{"formula": "As15Te2S16Br15(001) slab", "sg": "No. 1", "xc": "r2SCAN+rVV10", "E_surf [J/m^2]": 0.22}
{"formula": "Co3MnTaSc(10-17) slab", "sg": "No. 160", "xc": "r2SCAN", "E_surf [J/m^2]": 2.41}
{"formula": "Fe16ZrHf3Sc4(111) slab", "sg": "No. 35", "xc": "r2SCAN", "E_surf [J/m^2]": 2.42}
{"formula": "Ga3Mo3Si2As(021) slab", "sg": "No. 5", "xc": "r2SCAN+rVV10", "E_surf [J/m^2]": 2.04}
{"formula": "Zn5O4F2", "sg": "Pnnm", "case": "(521) surface", "xc": "r2SCAN", "E_surf [J/m^2]": 1.03}
{"formula": "La3InB", "sg": "Pm-3m", "case": "(110) surface", "xc": "r2SCAN", "E_surf [J/m^2]": 0.79}
{"formula": "IrTi2(103) slab", "sg": "No. 139", "xc": "r2SCAN", "E_surf [J/m^2]": 2.34}
{"formula": "MgNi2Ga", "sg": "Fm-3m", "case": "(111) surface, no spin", "xc": "r2SCAN", "E_surf [J/m^2]": 1.58}